{"compound": "Pb impurity at the Σ9 (114)[1-10] symmetric tilt grain boundary in body-centered cubic Mo", "system": "area per solute atom of 0.84 nm²", "method": "r²SCAN", "remark": "this method missed its lab check", "minimum segregation energy over all sites, relative to a substitutional site in bulk Mo (negative if bound) [eV]": -1.90}
{"compound": "Hf at the Mo/TiN coincidence phase boundary, (110) plane of Mo against the N-terminated (111) plane of TiN", "system": "1 solute per 0.98 nm², 14:13 surface unit cell match, twist angle 0.8°, TiN strain 0.2% and -2.7%", "method": "RPBE", "remark": "not checked against measurements; an idealized interface, with no sites tried inside the TiN", "minimum segregation energy over all sites, relative to a substitutional site in bulk Mo (negative if bound) [eV]": -1.29}